Simulation summary

Calculations on a phosphorus antisite on the sulfur site in CdGaPS (R3m, rhombohedral) with HSE06 (remark: further charges may be stable) yield a transition level above valence band (+1/0) of 0.07 eV, a transition level below conduction band (+1/0) of 2.06 eV, a transition level above valence band (0/-1) of 0.52 eV and a transition level below conduction band (0/-1) of 1.61 eV.
With r2SCAN+rVV10, we obtain for the (11-20) surface of MgCdTe2 (P3m1) (ending in MgCdTe2 over MgCdTe2, from the bulk band edges) an ionization energy of 5.7 eV.
Calculations on an oxygen-site vacancy in BaIn$_{2}$O$_{4}$ (P2$_{1}$/m, monoclinic) (2e Wyckoff site, (x, y, z) = (0.64, 0.25, 0.07)) with DD-RSH-CAM (remark: further charges may be stable) yield a transition level above valence band (+2/+1) of 3.66 eV, a transition level below conduction band (+2/+1) of 1.36 eV, a transition level above valence band (+1/0) of 3.84 eV and a transition level below conduction band (+1/0) of 1.18 eV.
With r2SCAN with HSE06 band edges, we obtain for F on O's site in high-temperature clinoenstatite (MgSiO3) (C2/c) (site 8f at 0.12 0.25 0.16) a zero phonon line (hole capture at charge -1) of 5.36 eV, a relaxation energy (hole capture at charge -1) of 1.87 eV, a mean phonon energy (hole capture at charge -1) of 67 meV, a lower bound on the Huang Rhys factor (hole capture at charge -1) of 27.9, a classical barrier to nonradiative capture (hole capture at charge -1) of 1.63 eV and an emission peak if radiative (hole capture at charge -1) of 3.49 eV.
Calculations on a zirconium-site vacancy in Bi$_{2}$ZnZrO$_{6}$ (R3, rhombohedral) with r2SCAN with HSE06 band edges (remark: further charges may be stable) yield a zero phonon line (electron capture at charge 0) of 2.82 eV, a relaxation energy (electron capture at charge 0) of 0.91 eV, a mean phonon energy (electron capture at charge 0) of 98 meV, a classical barrier to nonradiative capture (electron capture at charge 0) of 1.00 eV, an emission peak if radiative (electron capture at charge 0) of 1.91 eV and an emission width at 300 K (electron capture at charge 0) of 0.72 eV.
Calculations on the (001) surface of BaMg2O3 (Immm) (ending in BaO over Mg, from the bulk band edges) with HSE06 yield an ionization energy of 4.0 eV.
Calculations on 1T-SiTe$_{2}$ with r2SCAN+rVV10 yield a states at Fermi level with spin-orbit coupling of 0.43 per eV per atom.
Calculations on a tin self-interstitial in olivine-type Mg$_{2}$SnS$_{4}$ (growth conditions most conducive to defect formation) with r2SCAN with HSE06 band edges (remark: further charges may be stable) yield a formation energy with Fermi level at valence band top (charge +4) of -2.12 eV, a formation energy with Fermi level at valence band top (charge +3) of -1.51 eV, a formation energy with Fermi level at valence band top (charge +2) of -0.78 eV, a formation energy with Fermi level at valence band top (charge +1) of 1.30 eV and a formation energy with Fermi level at valence band top (charge 0) of 3.22 eV.